Computed values

When cleavage through a sheet of Mn on Cu sites in the (111) plane of Cu [Fm-3m, no. 225] (manganese sheet concentration 4.52/nm², equivalent to 1 in every 4 primitive planar cells, neutral supercell, split at an interlayer distance of 2.06 Å) is calculated with RPBE on rescaled r2SCAN geometries (remark: the same calculation in r2SCAN missed its lab check), the change in relaxed ideal work of fracture per Mn atom (energy at the new surface minus that in the bulk, negative if embrittling) is 0.00 eV and the relative change in relaxed cleavage energy compared with the pristine crystal is 0.0 %. When R3m-structured InGaZnO4 with 7.7×10²⁰ Ge atoms per cubic centimeter in place of 6.25% of its Ga atoms (neutral impurities arranged periodically in a crystal with distinct Ga and Zn layers, at the pure host's r2SCAN lattice constants) is calculated with r2SCAN (remark: not checked against measurements), the average linear lattice expansion if the cell were free to relax is 0.095 %, the fractional change in the c lattice constant if the supercell were relaxed is -0.015 %, the linear strain transverse to c on releasing the cell constraint is 0.150 %, the (Δa/a)/N_dopant is 1.24 Å^3 and the computed ΔEg from dopant-induced strain only is -0.008 eV. We ran ωB97M-V//ωB97X-D3(BJ) on gaseous OsO3 (name: osmium trioxide) (remark: not checked against measurements) and found that its first adiabatic ionization energy is 11.37 eV and its adiabatic electron affinity EA_ad is 2.51 eV. We ran r2SCAN+rVV10 on a surface Si atom (bonded to 4 Ni and Si, and to O of the adsorbate; 0.1 Å above the adsorbate-free surface's top heavy atom; one of 2 alike) beside reacted CF3COOH (split into OH (on Si) and C2F3O (on Ni and Si)) on clean NiSi(010) slab (Miller indices referred to the Pnma cell with b shortest) (adsorbate coverage of 0.89 per nm²) (remark: the thin slab distorts; the surface is metastable, as it has a lower form; other products may be lower) and found that its shortest Si–Ni bond length is 2.27 Å, its maximum Si–Ni bond length is 2.39 Å, its Si-Si bond distance is 2.59 Å and its Si(surface)-O(adsorbate) bond distance is 1.64 Å. When Zr at the In position in ZnInGaO4 [R3m, no. 160] (growth conditions chosen to minimise the dopant's formation energy, chemical potentials of -5.1 eV (Zr) and -0.02 eV (In) referenced to the elements) is calculated with r2SCAN with HSE06 band edges + a hydrogenic model with r2SCAN's band mass (remark: not checked against measurements), the formation energy E_f of the defect with charge 0 for a Fermi level at the top of the valence band is 0.72 eV. We ran PBEsol on the band of the Si-O stretch of OH bonded to Si (mixed with the motion of the slab's own bonds; 3 modes per cell) at the reacting site before the step O-H* + Si(nPr)(OMe)3 → O-Si(nPr)(OMe)2* + MeOH on a-SiO2 (4.1 OH/nm²) (1.5 nm² surface cell) (remark: not checked against measurements; one small patch, and a learned potential made the glass; less sure, as it couples to atoms that were held) and found that its IR intensity per cell with the field normal to the surface is 98 km/mol. When the jump of one host Y atom into a neighboring Y vacancy in YSi [Cmcm, no. 63] (3.69 Å hop along (-0.5, -0.22, -0.5) in fractional coordinates) is calculated with PBEsol (remark: not checked against measurements), the saddle-point energy relative to the initial state is 2.15 eV. We ran r2SCAN+rVV10 on an unsupported 4-cation-layer (100) slab cleaved from ferroelectric o-HfO2 (Pca21) (polar c axis, bare surfaces) (remark: not checked against measurements) and found that its layer-averaged bond length for cation layer 1 (layer 1 outermost, both faces averaged) is 2.039 Å and its layer-averaged bond length for cation layer 2 (layer 1 outermost, both faces averaged) is 2.092 Å.